C11H13N5O4S [P-1] by r2SCAN+rVV10 shifted to the HSE06 gap → refractive index at 589 nm (at 28° from b) 1.62, refractive index at 589 nm (at 23° from c) 1.78, refractive index at 589 nm (at 41° from a) 2.01
Gd2 Mo1 O8 Ti1 [I-4] by r2SCAN shifted to the HSE06 gap → onset of direct absorption at 1 per μm 3.96 eV, calculated onset above band gap 0.10 eV, onset of direct absorption at 10 per μm 4.15 eV, direct absorption at 589 nm 0.00 per μm, efficiency of an ideal solar cell 0.5 μm thick by direct absorption 0.0 %
Al1 Ti2 W1 [Fm-3m] by r²SCAN → states at the Fermi level per eV per atom of its element (Ti 3d) 1.03, states at the Fermi level per eV per atom of its element (W 5d) 0.36, states at the Fermi level per eV per atom of its element (Al 3p) 0.17
Zr4Pd7Ga6 [Im-3m] by r²SCAN → shear modulus 70.6 GPa, Young's modulus 183 GPa, Poisson ratio 0.30, density 8.99 g/cm³, hydrostatic bulk modulus 150 GPa, universal anisotropy index 0.20
Hf1 Na1 Rb1 S3 [C2/c] by r2SCAN+rVV10 shifted to the HSE06 gap → onset of direct absorption at 1 per μm 3.25 eV, calculated onset above band gap 0.14 eV, onset of direct absorption at 10 per μm 3.56 eV, direct absorption at 589 nm 0.00 per μm, efficiency of an ideal solar cell 0.5 μm thick by direct absorption 2.4 %
F1 Nb2 O7 W1 [Cmmm] by r2SCAN+U → nearest neighbours (W–O) 1.91 Å, nearest neighbours (Nb–O) 1.92 Å, nearest neighbours (Nb–F) 2.08 Å
samarium arsenate (SmAsO4) [I4_1/amd] by r²SCAN → bulk modulus 135 GPa
Al2 C1 O1 Y6 [Fm-3m] by r²SCAN → absorption of a small sphere in water (400 to 700 nm) 15 μm²/μm³, absorption of a small sphere in water (700 to 1350 nm) 3.2 μm²/μm³
Rh1 Si1 Zr2 [Amm2] by r²SCAN → resistivity times mean free path along worst axis 17.8 ×10⁻¹⁶ Ω m²
Ag1 Ba1 Cl1 Te1 [P4/nmm] by r2SCAN+rVV10 → hole mass (in the ab plane) 0.59 m_e, hole mass (along c) 5.0 m_e
Br6 Cs2 Rb1 Sc1 [Pmmn] by r2SCAN+rVV10 → volume 39.8 Å³ per atom
Al1 Pd4 Y1 Zn2 [R-3m] by r²SCAN → interband ε2 (3 eV) 6.6, interband ε2 (5 eV) 5.8
Cu2 O6 Se3 [P-1] by r2SCAN+rVV10 shifted to the HSE06 gap → calculated onset above band gap 0.00 eV, onset of direct absorption at 10 per μm 0.85 eV, direct absorption at 589 nm 13 per μm, efficiency of an ideal solar cell 0.5 μm thick by direct absorption 23.9 %
gamma-zinc phosphate [P2_1/c] by r²SCAN → shear modulus 29.8 GPa, Young's modulus 79.6 GPa, Poisson ratio 0.34, density 4.02 g/cm³, hydrostatic bulk modulus 73.7 GPa, universal anisotropy index 0.71 [experiment: Zn3(PO4)2 (monoclinic, C2/c): density 3.83 g/cm³]
Ba4 Cu1 O12 Re2 [C2/m] by r2SCAN+U → Curie Weiss temperature 2.0 K
Pt1 Y8 Zn2 [C2/m] by r²SCAN → states at the Fermi level 0.74 per eV per atom